| crystal | space group | case | method | remark | result |
|---|---|---|---|---|---|
| MgF2(110) | - | reaction Mg* + F* + SiBr4(g) → MgBr* + SiFBr3(g) at a top Mg atom (originally bonded to 5 F), 1.58 nm² cell | HSE06-D3(BJ)//r2SCAN+rVV10 | not checked against measurements; a state may be metastable | ΔE_uptake of the ligand 0.37 eV |
| tetragonal BaTiO3 | P4mm | interstitial Al | r2SCAN with HSE06 band edges + a hydrogenic model with r2SCAN's band mass | the perfect host is probably unstable at 0 K; a lower state may be missing; the host's gap is unsure | ε(2+/3+) − E_v 3.30 eV; E_c − ε(2+/3+) 0.01 eV; ε(+/2+) − E_v 3.30 eV; E_c − ε(+/2+) 0.00 eV; ε(0/+) − E_v 3.31 eV; E_c − ε(0/+) 0.00 eV |
| formation of rearranged Sn(O2CH)⁻ and neutral O2CH by DEA to gaseous Sn(O2CH)2 | - | - | r2SCAN-D4//ωB97X-D3(BJ) | not checked against measurements | 0 K thermochemical threshold energy 2.96 eV |
| polar Pca2₁ phase of HfO2 with 3.12 cat.% Mg and compensating vacancies on 1.56% of O sites | - | zero stress, single Hf31MgO63 SQS, single domain, axis 1 ∥ long axis, axis 3 ∥ P (fluorite reference) | PBEsol | not checked against measurements | elastic tensor component C11 374 GPa; elastic tensor component C22 385 GPa; elastic tensor component C33 385 GPa; elastic tensor component C23 128 GPa; elastic tensor component C13 115 GPa; elastic tensor component C12 145 GPa |
| Al(C2H5)* + H* -> Al* + C2H6* on NiAl(110) (Al/Ni termination) | - | - | RPBE//rev-vdW-DF2 | - | energy barrier measured from the isolated adsorbed reactants 1.83 eV |
| single Zr atom on free-standing ML 1H-MoSe2 with one empty Se column | - | - | HSE06+rVV10 on r2SCAN+rVV10 geometries | the same calculation in r2SCAN+rVV10 missed its lab check | E_bind at the most favourable binding site, free-atom reference, positive when bound 6.66 eV; transition-state energy for penetration relative to the free atom -4.61 eV; ΔE at the most stable site, relative to an adatom on the defect-free sheet -4.09 eV; saddle-point energy for permeation through the sheet, relative to an adatom on the pristine sheet -2.04 eV |
| isolated He⁰–Au⁰ atom pair | - | lowest potential curve found, separated-atom asymptote set to zero | scalar-relativistic Hartree-Fock | not checked against measurements | E_int at R = 0.8 Å 52.95 eV; E_int at R = 0.9 Å 32.84 eV; E_int at R = 1 Å 20.62 eV; E_int at R = 1.1 Å 13.10 eV; E_int at R = 1.2 Å 8.469 eV; E_int at R = 1.3 Å 5.615 eV |
| zircon-type HfSiO4 | - | N dopant on an O site adjacent to the O vacancy, charge -1, atom: O with 1 Si at 1.64 Å and 2 Hf at 2.08 to 2.29 Å, 2.5 Å from the defect | r2SCAN ΔSCF | such values missed their lab check | ΔE_B(O 1s) relative to the perfect crystal -0.68 eV; initial-state component of the oxygen 1s XPS chemical shift, referenced to the defect-free host -0.53 eV; final-state contribution to the O 1s core-level shift relative to the perfect crystal -0.15 eV |
| unimolecular decomposition of C2F(g) to C2(g) and F(g) | - | parent molecule: fluoroethynyl radical | PBE0-D3(BJ)//ωB97X-D3(BJ) | not checked against measurements | bond dissociation energy at 0 K 5.00 eV |
| W2NiP3 | C2/m, monoclinic | relaxed using the r2SCAN functional, b the shortest axis and a the longest | r2SCAN + Boltzmann transport with a constant mean free path | not checked against measurements | transverse orbital magnetoresistance Δρ/ρ at Bλ = 100 T nm (averaged over three axes) 2.3 %; transverse orbital magnetoresistance Δρ/ρ at Bλ = 1000 T nm (averaged over three axes) 67 %; orbital LMR at B × MFP = 100 T nm (mean of three axes) 1.5 %; orbital LMR at B × MFP = 1000 T nm (mean of three axes) 33 % |
| a free-standing (001) film of 6 cation layers cut from β (C2/m) Ga2O3 | - | indexed on a 12.2 × 3.0 × 5.8 Å cell, 2×1 cell, with 1 × (O replaced by 2 Cl) on each face per 37 Å² cell | r2SCAN+rVV10 | not checked against measurements | specific surface energy (mean of both faces, relative to the crystal and free HCl and H2O at 0 K) 0.88 J/m^2; energy relative to the bulk β (C2/m) phase and free HCl and H2O at 0 K 169.9 meV per cation; ΔE per O → 2 Cl exchange vs. the bare slab (HCl in, H2O out, negative if favorable) -2.309 eV; absolute vacuum-level difference between the two surfaces 0.00 eV; Δ(E_vac − E_VBM) relative to the bare film (bulk VBM, mean of the two faces) -1.79 eV |
| gaseous OsCl4 | - | name: osmium tetrachloride | ωB97X-D3(BJ) | a ground state's spin is unsure | ZPVE 0.139 eV; min. harmonic vib. freq. 75 cm-1; highest ν_harm 414 cm-1 |
| clean W(110) vs. a-Si3N4 bearing 4.3 NH2/nm² and 4.3 NH/nm² | - | initial uptake of MoCl5 after the inhibitor 2,2,6,6-tetramethyl-3,5-heptanedione (enol) (100 Pa; a layer with a one-molecule gap in each cell wherever it stays), 10 Pa precursor partial pressure | transition-state theory on r2SCAN+rVV10 (no better than guessing on published processes) | this method missed its lab check on sticking probabilities; first steps on ideal surfaces, not a film's selectivity; one patch of a glass that a learned potential made; the slab has a lower form; this approach missed its lab check on selectivity; uptake on Si3N4 may be too high; uptake on W(110) may be too high | log10 of the relative uptake rate on W(110) versus Si3N4 at 250 °C 0.0; log10 of the relative uptake rate on W(110) versus Si3N4 at 400 °C 0.1; log10 of the relative uptake rate on W(110) versus Si3N4 at 550 °C 0.5 |
| bare AlN(10-10) | - | band of the Mo-O stretch of O bonded to Al and Mo (mixed with the Al-O stretch of O bonded to Al and Mo; one mode per cell) at the reacting site after the step MoO2Cl2 → MoO2Cl* + Cl*, cell area 0.9 nm² | PBEsol | the product may have lower forms | mean internuclear distance r of the bonds taking part in the stretch 1.832 Å |
| clean InP(001)-2×4 with mixed dimers | - | reaction Sb(CH3)3(g) → Sb(CH3)2* + CH3* (dissociative adsorption; Sb(CH3)2 goes to the In atom and CH3 to the P atom) at the two atoms of one dimer (bare In and bare P), 2.77 nm² cell | r2SCAN+rVV10 | - | difference in zero-point energy between the transition state and the adsorbed state -0.06 eV; ZPE correction to the transition state energy, referenced to the separated reactants -0.02 eV; ZPE shift of the initial-state adsorption energy (before reaction) 0.04 eV; zero-point correction to ΔE_rxn, from the separated reactants to the product 0.05 eV |
| interstitial hydrogen in low-density amorphous InGaZnO4 (5.24 g/cm³) | - | mean over 5 sites with 1 In around the site, Fermi level at the conduction band minimum, against ½H2 | HSE06 | a learned potential made the glass; not checked against measurements | ΔE_f for q = -1, considering only hydridic H for q = -1 0.70 eV |
| Al on the Si site at the Σ11 (113)[1-10] symmetric tilt grain boundary in fluorite NiSi2 | - | solute concentration at the boundary of 1 atom/0.72 nm² | RPBE | not checked against measurements | free-surface minus interface segregation energy per solute atom (Rice-Wang, negative = embrittling), with the solute at its as-cleaved surface site 0.51 eV |
| Si(001)-(2×1), bare except at the reaction site | - | reaction I* + H* → HI(g) (recombinative desorption) at the two atoms of one dimer (Si-I and Ge-H), 2.36 nm² surface cell | RPBE//r2SCAN+rVV10 | not checked against measurements | net reaction energy to the desorbed, separated products 1.86 eV |
| 3-layer stack of InSe in AbbA BccB AbbA stacking | - | sites labeled bottom to top, uppercase for anions, carriers induced equally by top and bottom gates, Fermi-Dirac occupations at 300 K, frozen geometry, potential in the vacuum above minus that below, each extrapolated to midway between the highest and lowest atoms | rev-vdW-DF2 with spin-orbit coupling | the same calculation in r2SCAN+rVV10 missed its lab check | potential step at a p-type carrier density of 3×10¹³ cm⁻² 0.0 mV; potential step at a p-type carrier density of 1×10¹³ cm⁻² 0.0 mV; potential step at a p-type carrier density of 0.3×10¹³ cm⁻² 0.0 mV; electrostatic potential jump in the absence of free carriers 0.0 mV; out-of-plane potential step at electron sheet concentration n_s = 0.3×10¹³ cm⁻² 0.0 mV; out-of-plane potential step at electron sheet concentration n_s = 1×10¹³ cm⁻² 0.0 mV |
| reaction 3 Al(C2H5)3(g) + IrF6(g) → IrAl(s) + 2 AlF3(g) + 9 C2H4(g) + 9/2 H2(g) | - | - | RPBE//rev-vdW-DF2 | this method missed its lab check, putting depositions too far uphill | ΔE_elec of reaction -7.88 eV; Δ_rG at 200 °C, p_i = 1 bar for every gas -16.35 eV; Δ_rG at 300 °C, p_i = 1 bar for every gas -17.84 eV; Δ_rG at 400 °C, p_i = 1 bar for every gas -19.32 eV |
| antipolar Pbca phase of ZrO2 with 6.25% Ge substitution on the cation sublattice | - | in-plane lattice fixed to the polar phase's (111) plane at -1% biaxial strain, most stable orientation of this phase, one Zr30Ge2O64 special quasirandom structure | PBEsol | not checked against measurements | energy above the polar Pca2_1 film 4.5 meV per formula unit |
| PFO* → PF* + O* on Mo(110) | - | - | optB88-vdW//rev-vdW-DF2 | not checked against measurements | surface reaction energy ΔE, each adsorbate in its own cell -1.46 eV |
| wurtzite Zn0.67Mg0.33O:La with 8.33% cation-site substitution and 4.17% of cation sites vacant for charge compensation | - | no applied stress, one SQS realization with cell contents Zn26Mg16La4O48, uniformly poled (one domain) | r2SCAN+rVV10 | not checked against measurements | elastic tensor component C11 166 GPa; elastic tensor component C12 100 GPa; elastic tensor component C13 94 GPa; elastic tensor component C33 167 GPa; elastic tensor component C44 35 GPa |
| amorphous In-Ga-Zn oxide (In:Ga:Zn = 10:1:1) | - | In atom (bonded to 5 O; to 4 O without the defect; 3.53 Å from the defect) at interstitial H (charge -1; as H on metal; nearest metals In at 1.8 Å, In at 1.8 Å, In at 3.2 Å, In at 3.3 Å and In at 3.5 Å) | r²SCAN | not checked against measurements; a learned potential made the glass; usually not the lowest form at this charge; includes a lasting rearrangement of the glass; without the cell's charged background, about 0.2 eV higher per unit of positive charge; with the core hole its sign may differ | In 1s XPS binding energy shift (initial-state approximation) referenced to the mean of all In sites in the defect-free film -0.07 eV; In 1s BE shift (initial state only, same atom, defective minus pristine) -0.70 eV |
| monoclinic (P21/c) ZrO2 with Ga on 12.5% of the cation sites and compensating vacancies on 3.12% of the O sites | - | stress-free, one quasi-random Zr28Ga4O62 cell | LDA | not checked against measurements; the polar phase is strongly distorted | energy relative to the polar orthorhombic Pca2_1 phase -13.2 meV per formula unit |
| amorphous oxide with a metal composition of In:Ga:Zn = 1:3:2 | - | O atom (bonded to 1 In, 1 Ga and 1 Zn; 3.49 Å from the defect) at interstitial H (charge -1; as a hydroxyl; nearest metals Ga at 2.4 Å, Zn at 2.5 Å, Zn at 2.5 Å, Zn at 2.7 Å and Ga at 2.7 Å) | r²SCAN | such values missed their lab check; a learned potential made the glass; metals trap two of the electrons, and in HSE06 such forms are almost never as stable as charge +1; includes a lasting rearrangement of the glass | ¹⁷O QCC (C_Q) 2.87 MHz; asymmetry parameter η of the electric field gradient tensor 0.64 |
| gas-phase dissociative electron attachment e⁻ + BH2(OiPr) → BH(OiPr)⁻ + H | - | - | r2SCAN-D4//ωB97X-D3(BJ) | not checked against measurements | 0 K thermochemical threshold energy 4.25 eV |
| clean (110) facet of W | - | reaction [S]* + Mo(MeCp)(CO)2(NO) → [S]Mo(MeCp)(CO)(NO)* + CO (Mo(MeCp)(CO)2(NO) = dicarbonyl(methylcyclopentadienyl)(nitrosyl)molybdenum) at a full inhibitor layer of butanethiol (bound by BuSH → C4H9* + S* + ½ H2; 2.7 per nm²), 1.48 nm² supercell | optB88-vdW//r2SCAN+rVV10 | not checked against measurements | energy of the transition state with respect to the separated reactants 0.53 eV; E_TS − E_IS, with the adsorbed state as initial state (IS) 1.48 eV; reaction energy from the separated reactants to the adsorbed products -1.37 eV; reaction energy from the separated reactants to the separated products 0.59 eV |
| thermal ALD of NiSi on Ni/Si-terminated NiSi(111) from Ni(dmap)2, then Si3H8 | - | doses: 10 Pa for 2 s then 100 Pa for 10 s, with 5 s purges, dmap: 1-dimethylamino-2-propoxide | a mean-field microkinetic model on rev-vdW-DF2 (worse than guessing on published processes) | this model missed its lab check; the precursor already loosens a ligand as it lands; the model has no sink for the precursor's carbon, so any that stays limits growth; saturation is unsure, as dense layers rebuild the surface; no growth of NiSi, with solid SiO2 favoured; that may be false, as this functional puts deposition too far uphill | net Ni deposition per ALD cycle at 300 °C 0.00 atoms/nm²; net Si deposition per ALD cycle at 300 °C 0.00 atoms/nm² |
| N adatom on Ru(0001) already carrying 7.9 F atoms/nm² | - | surface cell area 1.02 nm² | rev-vdW-DF2 | - | net atoms-in-molecules (AIM) charge of the adsorbate -0.77 e; adsorption-induced work function change 0.11 eV; wavenumber of the stiffest harmonic adsorbate mode 564 cm-1 |
| gas-phase oxidative addition Ir(MeCp) + SiH4 → IrH(MeCp)(SiH3) | - | - | ωB97X-D3(BJ) | - | interatomic distance of the former Si–H bond in the product 2.59 Å; Mayer bond order between the formerly bonded Si and H atoms in the product 0.06; newly formed Ir–Si bond distance in the product 2.34 Å; MBO(Ir–Si) for the new bond in the product 1.02; newly formed Ir–H bond distance in the product 1.61 Å; MBO(Ir–H) for the new bond in the product 0.88 |
| gas-phase electron-impact dissociative ionization MoI + e⁻ → I⁺ + Mo + 2e⁻ | - | - | CCSD(T)//ωB97X-D3(BJ) | not checked against measurements; includes a large, rough spin-orbit shift | 0 K thermochemical threshold energy 12.78 eV |